First-principles data

| Crystal | Space group | Case | Theory | Result |
|---|---|---|---|---|
| CaFe2B2O7 | R-3c | - | PBE+U | mean atomic volume 14.6 A^3/atom |
| orthorhombic Pb₄S₃Se | Imm2 | - | rev-vdW-DF2 | cell parameter a 4.173 Å; lattice parameter b 8.671 Å; lattice parameter c 11.79 Å; mass density 7.815 g/cm^3; nearest-neighbor distance averaged over all atoms 2.746 Å |
| monoclinic Al₂InN₆Sc₂Y | C2 | +0.8% strain applied along the [010] axis | PBE | mean atomic volume 11.4 A^3/atom |
| LiBiSn2O6 | R3 | - | PET-MAD-S 1.6+D3(BJ) (machine-learned potential) | mean atomic volume 12.4 A^3/atom |